Calculated properties

crystal	symmetry	system	theory	remark	result	lab value
intermetallic Co6GaAl5	Cmmm	-0.5% (001) biaxial strain	hybrid DFT (HSE06)	-	density of states within about 0.4 eV of the Fermi level 0.259 states/eV per atom; energy relative to the unstrained cell 0.741 meV/atom; mean in-plane stress, positive in tension -2.134 GPa	-
intermetallic NpSn3	P4/mmm	-	BEEF-vdW	-	density of states within about 0.4 eV of the Fermi level 1.543 states/eV per atom; largest spin moment on one atom 4.026 μB	NpSn3 (Pm-3m): ordered moment = 0.28 μB (for Np)
Mo4CrSi3 (molybdenum chromium silicide)	I4/mcm	+1% biaxial strain parallel to (100), zero out-of-plane strain	DFT-PBEsol	-	density of states within about 0.4 eV of the Fermi level 0.722 states/eV per atom; energy relative to the unstrained cell 4.838 meV/atom; mean in-plane stress, positive in tension 5.635 GPa	-
Pb5Se5Te	C2/m	-	hybrid DFT (HSE06)	-	density of states within about 0.4 eV of the Fermi level 0.443 states/eV per atom	-
intermetallic Nb15V	Cmmm	-	DFT-PBEsol	-	density of states within about 0.4 eV of the Fermi level 1.406 states/eV per atom	-
InBi2Se4	Pbam	on the lattice of InBi2S4	DFT-PBEsol	-	density of states within about 0.4 eV of the Fermi level 0.370 states/eV per atom	-
LaCuSb2O7Cl	P4/mmm	at 12 GPa	MS0	doubtful: the run may have ended in a false, metastable or unconverged electronic or spin state	density of states within about 0.4 eV of the Fermi level 0.197 states/eV per atom; largest spin moment on one atom 0.000 μB	-
intermetallic V6MnCo	Cmmm	-	r2SCAN+rVV10	-	density of states within about 0.4 eV of the Fermi level 0.838 states/eV per atom	-
intermetallic Hf2CoIn	P4/mmm	ferromagnetic (110) sheets with alternating magnetization	HISS	-	density of states within about 0.4 eV of the Fermi level 0.629 states/eV per atom; largest spin moment on one atom 1.775 μB	-
intermetallic CeIn2	Cmmm	-	DFT (r2SCAN)	-	density of states within about 0.4 eV of the Fermi level 1.281 states/eV per atom; largest spin moment on one atom 1.055 μB	-
intermetallic Rh5Co	P4/mmm	-	DFT (r2SCAN)	doubtful	density of states within about 0.4 eV of the Fermi level 1.232 states/eV per atom	-
RhIn3	Pnma	-	r2SCAN-L	-	density of states within about 0.4 eV of the Fermi level 0.420 states/eV per atom	-